According to GGA-PBE, trigonal SnSi$_{5}$C$_{6}$ (space group No. 156) (-1.2% biaxial strain parallel to (0001)) has a strain normal to the (0001) plane of 0.280 %. At the GGA-PBEsol level, hexagonal Fe$_{2}$GeSi (space group No. 187) (+1% biaxial strain parallel to (0001)) shows a strain normal to the (0001) plane of -0.628 %. According to PBE+D3(BJ), NbWS3Te (space group P3m1) (-0.8% biaxial strain in the (0001) plane) has a strain normal to the (0001) plane of 0.226 %. At the GGA-PBE level, rhombohedral GaInPAs (space group No. 160) (-0.75% biaxial strain parallel to (0001)) shows a strain normal to the (0001) plane of 0.369 %. At the GGA-PBE level, rhombohedral Ga$_{2}$InScO$_{6}$ (space group No. 146) (-1.5% biaxial strain parallel to (0001)) shows a strain normal to the (0001) plane of 1.256 %. At the GGA-PBE level, Ti3Ta3Al2C4 (space group P-3m1) (+2.4% biaxial strain in the (0001) plane) shows a strain normal to the (0001) plane of -1.453 %. According to r²SCAN, trigonal Mo$_{2}$Nb (space group No. 164) (+2.4% biaxial strain parallel to (0001)) has a strain normal to the (0001) plane of -2.522 %. At the GGA-PBE level, wurtzite BAs (space group P63mc) (+1% biaxial strain in the (0001) plane) shows a strain normal to the (0001) plane of -0.124 %. According to GGA-PBE, YSc2In2N5 (space group R3m) (+3% biaxial strain in the (0001) plane) has a strain normal to the (0001) plane of -1.551 %. At the GGA-PBEsol level, trigonal Zn$_{2}$Cd$_{2}$S$_{3}$Se (space group No. 156) (+0.5% biaxial strain parallel to (0001)) shows a strain normal to the (0001) plane of -0.372 %. According to GGA-PBEsol, rhombohedral TiW$_{3}$ZrC$_{5}$ (space group No. 160) (-1.2% biaxial strain parallel to (0001)) has a strain normal to the (0001) plane of 1.237 %. According to GGA-PBEsol, MoSiC2 (space group P63mc) (-1% biaxial strain in the (0001) plane) has a strain normal to the (0001) plane of 0.530 %. According to GGA-PBEsol, rhombohedral Cr$_{3}$VSi$_{4}$ (space group No. 146) (+2.4% biaxial strain parallel to (0001)) has a strain normal to the (0001) plane of -1.668 %. According to r²SCAN, C40 NbSi$_{2}$ (-3.6% biaxial strain parallel to (0001)) has a strain normal to the (0001) plane of 1.474 %. At the r²SCAN level, trigonal Ru$_{3}$SiGe$_{4}$ (space group No. 156) (-2.25% biaxial strain parallel to (0001)) shows a strain normal to the (0001) plane of 2.167 %. According to GGA-PBE, alpha-GaPO$_{4}$ (-2.4% biaxial strain parallel to (0001)) has a strain normal to the (0001) plane of 1.192 %. According to GGA-PBE, trigonal Ge$_{3}$Si$_{5}$ (space group No. 156) (-1% biaxial strain parallel to (0001)) has a strain normal to the (0001) plane of 0.308 %. At the GGA-PBE level, rhombohedral Cd$_{2}$Zn$_{2}$SeTe$_{3}$ (space group No. 160) (-3.6% biaxial strain parallel to (0001)) shows a strain normal to the (0001) plane of 2.513 %. At the GGA-PBEsol level, hexagonal ZrHfN$_{2}$ (space group No. 187) (-2% biaxial strain parallel to (0001)) shows a strain normal to the (0001) plane of 1.059 %. At the PBE+D3(BJ) level, trigonal MoSSe (space group No. 156) (+1.5% biaxial strain parallel to (0001)) shows a strain normal to the (0001) plane of -0.547 %. According to GGA-PBE, rhombohedral WGa$_{3}$In$_{3}$O$_{12}$ (space group No. 146) (+2% biaxial strain parallel to (0001)) has a strain normal to the (0001) plane of -1.726 %. At the GGA-PBEsol level, rhombohedral Hf$_{2}$CN (space group No. 166) (+0.5% biaxial strain parallel to (0001)) shows a strain normal to the (0001) plane of -0.304 %. According to GGA-PBE, trigonal Ga$_{3}$As$_{2}$Sb (space group No. 156) (+2% biaxial strain parallel to (0001)) has a strain normal to the (0001) plane of -0.865 %. According to DFT-LDA, Ga4AlP2As3 (space group R3m) (+1% biaxial strain in the (0001) plane) has a strain normal to the (0001) plane of -0.479 %.